According to TASK, an O vacancy near the interface of amorphous Al<sub>2</sub>O<sub>3</sub> on bixbyite In<sub>2</sub>O<sub>3</sub>(001) (3.1 Å into the amorphous Al2O3 from interface 2, at a site bonded to 3 Al) (remark: one site in one model; a metastable level in HSE06; the same calculation in HSE06 missed its lab check) has a +1/0 ionization level above the VBM of bixbyite In<sub>2</sub>O<sub>3</sub> of 2.66 eV.